r2SCAN+rVV10 run on intermetallic NiCu2Sn4 (space group C2/m) finished: ΔH_f = -0.05 eV per atom
r2SCAN+rVV10 run on manganese gallium sulfide (space group P-3m1) (remark: not the ground state) finished: lowest Γ-point phonon frequency excluding acoustic modes (imaginary reported as negative) = 42.28 cm-1
HSE run on intermetallic LaNi (space group R-3m) finished: ΔH_f = -0.26 eV per atom [expt.: LaNi (Cmcm): formation enthalpy = -49.6 kJ/mol (298 K, high temperature calorimetry)]
MACE-MPA-0 (machine-learned potential) run on sodium silver telluride NaAgTe (space group Cmme) (remark: doubtful: it relaxed to a cell whose proportions differ from the given one's by over 8%) finished: mean atomic volume = 34.0 Å³ per atom
HSE run on AlIn2NP2 (space group P3m1) (remark: without LO-TO splitting) finished: maximum zone-center phonon frequency (no LO-TO splitting) = 699 cm-1
GGA-PBEsol run on intermetallic Pt7Ni2 (space group P-31m), (11-20) biaxial strain, ε_∥ = +2.4%, ε_⊥ = 0 finished: DOS within ~0.2 eV of E_F = 1.647 states/eV per atom, spin polarisation near the Fermi level = -43.95 %, highest spin moment of any atom = 0.928 μ_B, E_strained − E_unstrained = 28.35 meV/atom, average of the two in-plane principal stresses (tension taken as positive) = 12.41 GPa
HSE run on Zn2Mg2S3Se (space group P3m1) finished: ΔH_f = -1.24 eV per atom
HSE12s run on intermetallic TaNbAg3 (space group Cmcm) finished: theoretical band-gap energy = 0.00 eV
AM05 run on In4NAs2P (space group R3m) (remark: doubtful: it includes the strain energy of another functional's geometry) finished: ΔH_f = 0.01 eV per atom
LDA run on intermetallic MgAuGa (space group F-43m) finished: DOS within ~0.2 eV of E_F = 0.378 states/eV per atom, mean magnitude of the group velocity on the Fermi surface = 10.43 10⁵ m/s
DD-RSH-CAM run on copper aluminum tin sulfide CuAlSnS4 (space group I-4), lattice fixed to that of CuAlSnSe4 finished: theoretical band-gap energy = 3.04 eV
LDA run on magnesium cadmium tin oxide MgCdSn2O6 (space group R3) finished: electron effective mass m* = 0.22 mₑ